r²SCAN run on ThSi2-type barium digermanide finished: share of sunlight that a flat surface absorbs = 50 %, plasmonic quality −ε1/ε2 at 633 nm = 0.22, reflectance at 633 nm = 44 %, transmittance of daylight through a film 10 nm thick = 45 %, contrast of the reflectance between polarisations at 633 nm = 23 points, ratio of the second-greatest to the greatest of the three principal plasma energies = 1
r²SCAN run on AlMgZn (#38) finished: share of sunlight that a flat surface absorbs = 18 %, plasmonic quality −ε1/ε2 at 300 nm = 2.80, reflectance at 300 nm = 83 %, transmittance of daylight through a film 10 nm thick = 11 %, contrast of the reflectance between polarisations at 300 nm = 3 points, ratio of the second-greatest to the greatest of the three principal plasma energies = 1
r²SCAN run on Ru3Al2 (I4/mmm) finished: share of sunlight that a flat surface absorbs = 39 %, plasmonic quality −ε1/ε2 at 800 nm = 0.00, reflectance at 800 nm = 64 %, transmittance of daylight through a film 10 nm thick = 18 %
r²SCAN run on AlNb6Pt (#200) finished: share of sunlight that a flat surface absorbs = 33 %, plasmonic quality −ε1/ε2 at 633 nm = 0.24, reflectance at 633 nm = 65 %, transmittance of daylight through a film 10 nm thick = 14 %
r²SCAN run on CaPdAl (Pbcm) finished: share of sunlight that a flat surface absorbs = 38 %, plasmonic quality −ε1/ε2 at 250 nm = 0.17, reflectance at 250 nm = 37 %, transmittance of daylight through a film 10 nm thick = 32 %, contrast of the reflectance between polarisations at 250 nm = 4 points
r²SCAN run on AgAlGe (#46) finished: share of sunlight that a flat surface absorbs = 24 %, plasmonic quality −ε1/ε2 at 633 nm = 0.72, reflectance at 633 nm = 75 %, transmittance of daylight through a film 10 nm thick = 13 %, contrast of the reflectance between polarisations at 633 nm = 12 points, mean ε2 of the transitions between bands from 800 to 2500 nm = 75.6
r²SCAN run on Ba2CaHg2 (#139) finished: share of sunlight that a flat surface absorbs = 38 %, plasmonic quality −ε1/ε2 at 555 nm = 0.70, reflectance at 555 nm = 59 %, transmittance of daylight through a film 10 nm thick = 40 %, contrast of the reflectance between polarisations at 555 nm = 2 points, ratio of the second-greatest to the greatest of the three principal plasma energies = 1
r²SCAN run on BaGe2Pt2 (#129) finished: share of sunlight that a flat surface absorbs = 39 %, plasmonic quality −ε1/ε2 at 633 nm = 0.67, reflectance at 633 nm = 62 %, transmittance of daylight through a film 10 nm thick = 38 %, contrast of the reflectance between polarisations at 633 nm = 11 points, ratio of the second-greatest to the greatest of the three principal plasma energies = 1